DFT results

When monoclinic Ta2MoSe6 (C2/m, monoclinic) is calculated with r2SCAN+rVV10, the Ta–Se nearest-neighbor distance is 2.47 Å and the Mo–Se nearest-neighbor distance is 2.60 Å. When triclinic calcium pyrovanadate (P-1, triclinic) is calculated with r2SCAN, the V–O nearest-neighbor distance is 1.65 Å and the Ca–O nearest-neighbor distance is 2.31 Å. We ran r2SCAN on InGa7O12 (P-1) and found that its Ga–O nearest-neighbor distance is 1.83 Å and its In–O nearest-neighbor distance is 2.10 Å. When Ti5Te (Cmmm) is calculated with r2SCAN, the minimum Ti–Ti interatomic distance is 2.83 Å and the Ti–Te nearest-neighbor distance is 2.86 Å. When La2Al2I (P63/mmc) is calculated with r2SCAN+rVV10, the minimum Al–Al interatomic distance is 2.54 Å, the La–Al nearest-neighbor distance is 3.22 Å and the La–I nearest-neighbor distance is 3.43 Å. We ran r2SCAN+rVV10 on monoclinic Cu2TiF8 (C2/m, monoclinic) and found that its Cu–F nearest-neighbor distance is 1.84 Å and its Ti–F nearest-neighbor distance is 1.87 Å. We ran r2SCAN+rVV10 on monoclinic PtSnSe4 (P2/m, monoclinic) and found that its Pt–Se nearest-neighbor distance is 2.53 Å and its Sn–Se nearest-neighbor distance is 2.67 Å. We ran r2SCAN+rVV10 on GaS (R-3m) and found that its Ga–S nearest-neighbor distance is 2.33 Å. We ran r2SCAN on ZrCoAs (Pnma) and found that its Co–As nearest-neighbor distance is 2.38 Å and its Zr–As nearest-neighbor distance is 2.74 Å. When orthorhombic Ba5In4Te4S7 (Imm2, orthorhombic) is calculated with r2SCAN+rVV10, the In–S nearest-neighbor distance is 2.43 Å, the In–Te nearest-neighbor distance is 2.80 Å and the Ba–S nearest-neighbor distance is 3.11 Å. When tetragonal europium(III) oxyiodide (P4/nmm, tetragonal) is calculated with r2SCAN+rVV10, the Eu–O nearest-neighbor distance is 2.30 Å and the Eu–I nearest-neighbor distance is 3.41 Å. We ran r2SCAN on orthorhombic Sr2Si5N8 (Pmn21, orthorhombic) and found that its Si–N nearest-neighbor distance is 1.66 Å and its Sr–N nearest-neighbor distance is 2.55 Å. When chalcopyrite copper aluminum telluride is calculated with r2SCAN+rVV10, the Cu–Te nearest-neighbor distance is 2.57 Å and the Al–Te nearest-neighbor distance is 2.63 Å. When cubic Ba2YbReO6 (Fm-3m, cubic) is calculated with r2SCAN, the Re–O nearest-neighbor distance is 1.95 Å, the Yb–O nearest-neighbor distance is 2.22 Å and the Ba–O nearest-neighbor distance is 2.95 Å. When tetragonal VTe4 (P4/mcc, tetragonal) is calculated with r2SCAN+rVV10, the V–Te nearest-neighbor distance is 2.85 Å. We ran r2SCAN on tetragonal YbOs2Si2 (I4/mmm, tetragonal) and found that its Os–Si nearest-neighbor distance is 2.38 Å and its Yb–Os nearest-neighbor distance is 3.18 Å. We ran r2SCAN on U2O2Cl5 (Cmmm) and found that its U–O nearest-neighbor distance is 2.05 Å and its U–Cl nearest-neighbor distance is 2.73 Å. When monoclinic Ni5O4(AsO4)2 (C2/m, monoclinic) is calculated with r2SCAN, the As–O nearest-neighbor distance is 1.69 Å and the Ni–O nearest-neighbor distance is 1.84 Å. We ran r2SCAN on rhombohedral Pd3Se2 (R32, rhombohedral) and found that its Pd–Se nearest-neighbor distance is 2.54 Å. We ran r2SCAN on orthorhombic BWO (Aea2, orthorhombic) and found that its W–O nearest-neighbor distance is 1.79 Å and its Bi–O nearest-neighbor distance is 2.18 Å. We ran r2SCAN+rVV10 on monoclinic C8H6CdClN3O3S (P21, monoclinic) and found that its C–H nearest-neighbor distance is 1.08 Å, its C–N nearest-neighbor distance is 1.31 Å, its minimum C–C interatomic distance is 1.39 Å, its O–S nearest-neighbor distance is 1.45 Å, its Cd–N nearest-neighbor distance is 2.32 Å and its Cd–Cl nearest-neighbor distance is 2.56 Å. When trigonal NiTeS (P3m1, trigonal) is calculated with r2SCAN+rVV10, the Ni–S nearest-neighbor distance is 2.33 Å and the Ni–Te nearest-neighbor distance is 2.52 Å. When trigonal BiNiTeO6 (P-31c, trigonal) is calculated with r2SCAN, the Te–O nearest-neighbor distance is 1.93 Å, the Ni–O nearest-neighbor distance is 1.95 Å and the Bi–O nearest-neighbor distance is 2.37 Å. We ran r2SCAN on cubic Mg6SnO8 (Fm-3m, cubic) and found that its Sn–O nearest-neighbor distance is 2.04 Å and its Mg–O nearest-neighbor distance is 2.13 Å.